Computed values

triclinic In3Ga3AlSb7 in P1, #1, neutral antisite Al on the In sublattice (Al(In)) (site 1 of 3), relative to the pure elements, supercell of 28 atoms by HSE06 -> E_f -0.11 eV
triclinic LiMoS2 in P-1, #2, neutral antisite Mo on the Li sublattice (Mo(Li)) (site 1 of 2), relative to the pure elements, supercell of 32 atoms by HSE06 (remark: doubtful: it includes the strain energy of another functional's geometry) -> E_f 3.36 eV
monoclinic Ti5Pt4NiGe5 in Cm, #8, neutral interstitial O atom (O(i)), relative to the pure elements, supercell of 45 atoms by PBEsol -> E_f -0.57 eV
α-NbO2, neutral interstitial H atom (H(i)), supercell size: 48 atoms, chemical potential limit: O-rich by HSE06 (remark: doubtful: it includes the strain energy of another functional's geometry) -> E_f 1.24 eV
monoclinic K2YSbTe4 in P2/m, #10, neutral antisite Sb on the Y sublattice (Sb(Y)), relative to the pure elements, supercell of 32 atoms by MACE-MPA-0 (machine-learned potential) -> E_f 3.54 eV
rhombohedral Cd2Zn5S6Se in R3m, #160, neutral S-site vacancy (V(S)) (site 1 of 6), relative to the pure elements, supercell of 42 atoms by HSE06 (remark: doubtful: it includes the strain energy of another functional's geometry) -> E_f 3.98 eV
tetragonal Si11C in P-4m2, #115, neutral C-site vacancy (V(C)), supercell size: 48 atoms, chemical potential limit: Si-rich by r2SCAN+D3(BJ)-ATM -> E_f 2.34 eV
La5Y3S8 in R-3m, neutral Y vacancy, 32-atom cell, from the pure elements by PBEsol -> E_f 2.51 eV
tetragonal USiS in P4/nmm, #129, neutral interstitial H atom (H(i)), relative to the pure elements, supercell of 24 atoms by HSE06 (remark: doubtful: it includes the strain energy of another functional's geometry) -> E_f 0.12 eV
Hf3ZrS6Se2 in Pm, neutral Hf vacancy (site 3 of 3), 24-atom cell, from the pure elements by MACE-MPA-0+D3(BJ) (machine-learned potential) -> E_f 6.69 eV
orthorhombic Al6P2As3Sb in Pmm2, #25, neutral As-site vacancy (V(As)) (site 2 of 3), relative to the pure elements, supercell of 24 atoms by PBEsol -> E_f 3.59 eV
Au2BrI in Cmme, neutral I interstitial, 32-atom cell, from the pure elements by rVV10 -> E_f 0.94 eV
tetragonal InBi3Te4 in I4/mmm, #139, neutral In-site vacancy (V(In)), relative to the pure elements, supercell of 40 atoms by BEEF-vdW (remark: doubtful: it includes the strain energy of another functional's geometry) -> E_f 0.09 eV
tetragonal Ba2AgZn3Sn4 in P-4m2, #115, neutral Ba self-interstitial (Ba(i)), relative to the pure elements, supercell of 30 atoms by PBEsol -> E_f 3.37 eV
orthorhombic Ti2VMo5N4 in Pmm2, #25, neutral Ti-site vacancy (v(Ti)) (site 1 of 2), relative to the pure elements, supercell of 24 atoms by PBEsol -> E_f 3.70 eV
triclinic TaNbV2O10 in P1, #1, neutral O-site vacancy (v(O)) (site 8 of 10), relative to the pure elements, supercell of 28 atoms by HSE06 -> E_f 0.71 eV
trigonal Y3RuGa3Ge2 in P31m, #157, neutral antisite Ge on the Ga sublattice (Ge(Ga)), relative to the pure elements, supercell of 27 atoms by PBEsol -> E_f 0.09 eV
trigonal SrRh2O6 in P-31m, #162, neutral Sr self-interstitial (Sr(i)), relative to the pure elements, supercell of 27 atoms by WC (remark: doubtful: it includes the strain energy of another functional's geometry) -> E_f -4.47 eV
tetragonal In3PAsSb in P-4m2, #115, neutral antisite In on the As sublattice (In(As)), relative to the pure elements, supercell of 24 atoms by LDA (remark: doubtful: it includes the strain energy of another functional's geometry) -> E_f 1.53 eV
hexagonal Zr3N2S in P63/mmc, #194, neutral N self-interstitial (N(i)), relative to the pure elements, supercell of 48 atoms by PET-OMAD-S (machine-learned potential) -> E_f 1.66 eV
Mg2Rh3In in Cmmm, neutral Mg-on-Rh antisite (next to 2 In and 6 Mg), 54-atom cell, from the pure elements by HSE06 (remark: doubtful: it includes the strain energy of another functional's geometry) -> E_f 0.34 eV
tetragonal Rh3CuAl2 in P4/mmm, #123, neutral Al-site vacancy (V(Al)), relative to the pure elements, supercell of 24 atoms by r²SCAN -> E_f 4.26 eV
hexagonal Pd6Cu2Ge in P-62m, #189, neutral interstitial O atom (O(i)), relative to the pure elements, supercell of 27 atoms by r2SCAN+D3(BJ) (remark: doubtful: it includes the strain energy of another functional's geometry) -> E_f -0.11 eV
CeC3O6H3 in R3m, neutral Li interstitial, 26-atom cell, from the pure elements by PBEsol -> E_f -0.09 eV